the gas-phase reaction cyclo[CH(SiI3)CHCHCHCH] → cyclo[C(SiI2)CHCHCHCH] + HI / transition-state theory on ωB97M-V//PBE0-D3(BJ) with Lindemann falloff (remark: this method missed its lab check on main-group rates) / log10 of the rate constant in s⁻¹ (300 °C, in 100 Pa of N2) -12.0
the gas-phase reaction SiCl3CH3 → SiCl2CH2 + HCl / transition-state theory on PBE0-D3(BJ) with Lindemann falloff (remark: the same calculation in ωB97M-V missed its lab check on main-group rates; the saddle lies below the separated products) / log10 of the rate constant in s⁻¹ (300 °C, in 100 Pa of N2) -16.6
inward C diffusion at Pd(111), starting at the energetically preferred surface site and ending at the preferred site in the first 2.15 Å below the surface, 1.7 C atoms/nm² / BEEF-vdW + harmonic transition-state theory on rescaled rev-vdW-DF2 geometries and vibrations / log10 of the rate constant in s⁻¹ (200 °C) 10.9 / log10 of the rate constant in s⁻¹ (300 °C) 11.2 / log10 of the rate constant in s⁻¹ (400 °C) 11.5
outward diffusion of O at the Al-terminated γ-TiAl(110) surface, indices of the four-atom cell, the most weakly bound atom of an adsorbed layer of 4.4 O atoms/nm² (3 per cell), with the others left on the surface, from its most stable site up to 2.15 Å deep to that on the surface / r2SCAN+rVV10 + harmonic transition-state theory on rescaled rev-vdW-DF2 geometries and vibrations (remark: not checked against measurements; the slab may have a lower magnetic state; the shallow and deep sites lie at nearly one depth) / log10 of the rate constant in s⁻¹ (200 °C) 3.1 / log10 of the rate constant in s⁻¹ (300 °C) 4.8 / log10 of the rate constant in s⁻¹ (400 °C) 6.1